Simulation summary

Within r²SCAN+rVV10, In2Si4O11 in P-1 is found to have a mean electron mass of 0.59 electron masses. ordered Hf0.5Zr0.5Ni2B2 in Cmmm, No. 65 was studied in r²SCAN, where its volume equals 10 Å³ per atom. Within r²SCAN, Li2AgBiBr6 in R3 (+3% biaxial strain in the (0001) plane) is found to have a lattice constant a of 7.246 Å, a lattice constant c of 18.77 Å, a density of 4.728 g/cm³, a mean distance to the nearest neighbour of 2.770 Å, a shortest distance from Li to its first shell of neighbours of 2.687 Å and a longest distance from Li to its first shell of neighbours of 3.011 Å. intermetallic MnCo3Ga4 in P4/mmm, No. 123 was studied in PET-OMat-S (machine-learned potential), where its volume equals 12 Å³ per atom. Within HSE06, TaRuPtNi in Pmmm is found to have a calculated band gap of 0.0 eV. molybdenum zirconium nitride (MoZr2N) in C2/m, No. 12 was studied in N12, where its volume equals 16 Å³ per atom. Within HISS, In2B2P3As in R3m is found to have a volume of 18 Å³ per atom. Au3Sn2Pb in R32 was studied in PET-OMat-S (machine-learned potential), where its lowest optical phonon at the zone centre (negative if imaginary) equals 30.86 cm⁻¹. Within LDA, Sc2S2Te in Immm (+1.5% biaxial strain in the (100) plane) is found to have an energy relative to the unstrained cell of 4.096 meV/atom and a mean in-plane stress, positive in tension of 1.953 GPa. Y2GeO5 (yttrium oxyorthogermanate) in Cmc21, No. 36 ((001) biaxial strain, ε = -1%) was studied in PBEsol, where its calculated band gap equals 2.3 eV. Ni2B in I4/mcm (at 3 GPa) was studied in PET-MAD-S 1.6 (machine-learned potential) (remark: without LO-TO splitting), where its top optical phonon equals 495 cm⁻¹. Within r²SCAN, CaAuAg in Imm2 is found to have an energy of formation of -0.5 eV per atom. CaPdNiP2 in F222 was studied in HSE06, where its volume equals 15 Å³ per atom. Within PBEsol, Na4GaI3Cl2 in Cm, No. 8 is found to have a longitudinal speed of sound in a polycrystal of 3.039 km/s, a transverse speed of sound in a polycrystal of 1.678 km/s and an elastic Debye temperature of 181.3 K. Within PBEsol, zirconium gallium silicide (ZrGa2Si) in P4/mmm, No. 123 (remark: without LO-TO splitting) is found to have a top optical phonon of 305 cm⁻¹. intermetallic AgIn2Sn in P4mm, No. 99 was studied in HSE06, where its calculated band gap equals 0.0 eV. Ge3Si11 in R3m, No. 160 was studied in LDA, where its hole mass (harmonic mean over directions) equals 0.188 m_e. Within r²SCAN, MgLiCuSnS4 in I-4, No. 82 (+3% (001) biaxial strain, out-of-plane dimension fixed) is found to have an energy relative to the unstrained cell of 13.62 meV/atom and a mean in-plane stress, positive in tension of 3.202 GPa. Ca2AsP3N8 in P1, No. 1 was studied in r²SCAN, where its energy of formation equals -0.7 eV per atom. magnesium beryllium tin phosphide (MgBeSn2P4) in I-4, No. 82 was studied in r²SCAN, where its calculated smallest direct gap equals 1.517 eV. Within r²SCAN+D3(BJ), Ge3S4Se2 in C2/m, No. 12 is found to have a lowest optical phonon at the zone centre (negative if imaginary) of 70.19 cm⁻¹. intermetallic Hf2RhAu in P4/mmm, No. 123 was studied in HSE06, where its density of states within about 0.2 eV of the Fermi level equals 0.660 states/eV per atom and its mean Fermi velocity equals 5.164 10⁵ m/s. PbSiO3 (lead(II) metasilicate) in Pm-3m, No. 221 was studied in LDA, where its energy of formation equals -2.2 eV per atom. Experimentally, PbSiO3 (phase not stated) has a formation enthalpy of -1145.7 kJ/mol, or -2.3749 eV/atom (298 K). SrPbSO6 in P312 (on the lattice of CaPbSO6) was studied in MACE-MPA-0+D3(BJ) (machine-learned potential), where its lowest optical phonon at the zone centre (negative if imaginary) equals 69.98 cm⁻¹.